Computed values

| formula | symmetry | method | remark | ΔH_f [eV atom⁻¹] |
|---|---|---|---|---|
| Mg5InGa | #123 | SevenNet-0 (machine-learned potential) | - | -0.06 |
| Sc5InN6 | #10 | GGA-PBEsol | - | -1.67 |
| RbKPb2S3 | #8 | PET-MAD-S 1.6+D3(BJ) (machine-learned potential) | - | -1.00 |
| CsLuCdBr6 | #149 | LAK | doubtful: it includes the strain energy of another functional's geometry | -1.92 |
| MgZnY4O8 | F-43m | LDA | doubtful: it includes the strain energy of another functional's geometry | -3.34 |
| MoHf2C3 | #156 | GGA-PBEsol | - | -0.02 |
| ordered Pt2Ge0.5Si0.5 | #99 | LDA | - | -0.45 |
| BaCaPtAl | R3m | HSE | doubtful: it includes the strain energy of another functional's geometry | -0.68 |
| Mo2InSn3 | #42 | GGA-PBEsol | - | 0.03 |
| HfMoN | #129 | OFR2 | - | -1.34 |
| Ba4PBiO | #107 | HSE | doubtful: it includes the strain energy of another functional's geometry | -1.59 |
| BaMg2PtSi | #107 | HSE | - | -0.62 |